DFT results

With SevenNet-l3i5 (machine-learned potential), we obtain for Cu₂Pd₁₀ReTi₃ [Pmmm] a bulk modulus B0 of 172 GPa.
Calculations on the YLaP₂ (101̄0) surface [R3̄m] (10.6 Å film) with PBEsol yield a surface energy σ of 1.74 J/m^2.
Calculations on a neutral C interstitial in CaZn [Cmcm] (24-atom cell, Zn-rich) with r²SCAN yield a formation energy of 1.03 eV.
With r²SCAN, we obtain for Al₂Co₃Ti₅ [P4/mmm] an E_f of -0.41 eV/atom.
With SevenNet-l3i5 (machine-learned potential), we obtain for the AgAuMg₂ (110) surface [Fm3̄m] (4.6 Å film) a surface energy σ of 0.67 J/m^2.
With PBEsol, we obtain for HfRhAs [P-62m] a lowest optical phonon frequency at Γ (imaginary shown as negative) of 57.63 cm-1.
Calculations on the Mo₂Sc₂C₃ (001) surface [C2/m] (5.2 Å film) with PBEsol yield an electron work function of 4.29 eV.
Calculations on Au replacing Co (AuCo) (next to 6 Co, 2 Pd and 4 Pt) in PdPt₂Co₅ [I4/mmm] (1 in 20) with r²SCAN+rVV10 yield a density of states within about 0.4 eV of the Fermi energy of 0.800 states/eV per atom, a spin polarisation near the Fermi level of -67.35 % and a largest atomic spin magnetic moment of 2.177 μ_B.
Calculations on the (100) surface of NaAgF2 [C2/m] (8.2 Å film) with LDA yield a valence band maximum below the vacuum level of 6.19 eV.
With r²SCAN, we obtain for a neutral Be vacancy defect (VBe) (site 1 of 3) in Zn₃CdBe₃S₇ [R3m] (42-atom cell) an average outward breathing displacement of the defect's nearest neighbours of 0.184 Å and a maximum displacement of a host atom from its unrelaxed position of 0.296 Å.
With PBEsol, we obtain for the Ga₃Co₄V (100) surface [I4/mmm] (4.0 Å film) a density of states within about 0.2 eV of the Fermi energy of 1.012 states/eV per atom, a largest atomic spin magnetic moment of 0.000 μ_B and a spin polarisation near the Fermi level of -5.13 %.
Calculations on H substituting for O (4-fold site) in hexagonal La2O3 [P-3m1] (1 in 27) with r²SCAN yield a substitution energy E_sub of 5.90 eV.